First-principles data

V2Pb (space group I4/mmm) by HSE => D(E) averaged from about 0.2 eV below to about 0.2 eV above EF 0.391 states/eV per atom, average electron speed at the Fermi level 4.848 10⁵ m/s
Y3N2 (space group R-3m) by vdW-DF3-opt1 => D(E) averaged from about 0.2 eV below to about 0.2 eV above EF 0.650 states/eV per atom
Pd4AuCuSn4 (space group Pm) by MS-B86bl => D(E) averaged from about 0.2 eV below to about 0.2 eV above EF 0.341 states/eV per atom
Mn2Fe5Ni3 (space group P2/m) by rev-vdW-DF2 (remark: doubtful) => D(E) averaged from about 0.2 eV below to about 0.2 eV above EF 1.021 states/eV per atom, DOS spin polarization near EF -6.25 %, largest single-site spin moment (m_max) 2.415 μB
Ta4Ni3 (space group P6/mmm) by LDA => D(E) averaged from about 0.2 eV below to about 0.2 eV above EF 0.886 states/eV per atom
Hf4TiW (space group Amm2) by GGA-PBEsol => D(E) averaged from about 0.2 eV below to about 0.2 eV above EF 1.287 states/eV per atom
Pd3Pb (space group Pm-3m) by v2-sregTM => D(E) averaged from about 0.2 eV below to about 0.2 eV above EF 0.357 states/eV per atom, average electron speed at the Fermi level 2.210 10⁵ m/s
FeAu2Ag6 (space group C2/m) by GGA-PBEsol => D(E) averaged from about 0.2 eV below to about 0.2 eV above EF 0.587 states/eV per atom, DOS spin polarization near EF -52.78 %, largest single-site spin moment (m_max) 3.120 μB
YOs2Ge2 (space group I4/mmm) by GGA-PBEsol => D(E) averaged from about 0.2 eV below to about 0.2 eV above EF 0.627 states/eV per atom, modulus of rigidity (Hill average) 64.91 GPa, Hill-averaged Young's modulus 172.0 GPa, c11 240.1 GPa, c12 95.76 GPa, c13 140.8 GPa
LaCd2SiN (space group Cmcm) by MS1 => D(E) averaged from about 0.2 eV below to about 0.2 eV above EF 0.218 states/eV per atom
ordered V2CSn0.5Ge0.5 (space group P-6m2) by GGA-PBEsol (remark: doubtful: the average over energy may be far from the value at the Fermi level itself, and can even change the other way) => D(E) averaged from about 0.2 eV below to about 0.2 eV above EF 0.674 states/eV per atom
Ti4C2PSe (space group P-6m2) by r²SCAN+SOC => D(E) averaged from about 0.2 eV below to about 0.2 eV above EF 0.393 states/eV per atom
TaAu (space group P4/mmm) by OFR2 => D(E) averaged from about 0.2 eV below to about 0.2 eV above EF 0.635 states/eV per atom, average electron speed at the Fermi level 6.435 10⁵ m/s
TaNbPdTe6 (space group Cm) by rVV10 => D(E) averaged from about 0.2 eV below to about 0.2 eV above EF 0.307 states/eV per atom
ZrTa2Ti3Sn3 (space group Amm2) by r²SCAN+SOC => D(E) averaged from about 0.2 eV below to about 0.2 eV above EF 0.529 states/eV per atom
Sr2Fe2BiAsN (space group Cm) by r²SCAN => D(E) averaged from about 0.2 eV below to about 0.2 eV above EF 0.299 states/eV per atom, largest single-site spin moment (m_max) 2.745 μB